Task: estimate the r²SCAN+rVV10 result for Cmc2₁ K₂S₃(010) with a Pmc2₁ AlGaN₂(100) [wurtzite (11-20)] overlayer.
Answer: work of separation per unit area 0.912 J/m², minimum atom–atom distance between film and substrate 1.71 Å and interfacial dipole shift -0.0358 eV

Q: What does HSE06+SOC give for a Ge₀.₀₉₃₇₅Si₀.₉₀₆₂₅/Ge₀.₈₇₅Si₀.₁₂₅ heterostructure, pseudomorphic on Si(110)?
A: The CBM of Ge0.875Si0.125 relative to Ge0.09375Si0.90625 is 0.109 eV, the VBM of Ge0.09375Si0.90625 relative to Ge0.875Si0.125 is -0.820 eV, the calculated energy gap of Ge0.09375Si0.90625 is 1.04 eV and the calculated energy gap of Ge0.875Si0.125 is 0.328 eV.

Task: estimate the r²SCAN+rVV10 result for P3̄m1 MgO₂H₂(0001) with a Fm3̄m DyH₂(111) overlayer (remark: this method failed a lab check: work of separation).
Answer: work of separation per unit area 0.385 J/m²

Q: What does r²SCAN+rVV10 give for P-3m1 NiTe2(0001) on P-3m1 MgI2(0001) (remark: this method failed a lab check: work of separation)?
A: The work of separation per unit area is 0.216 J/m².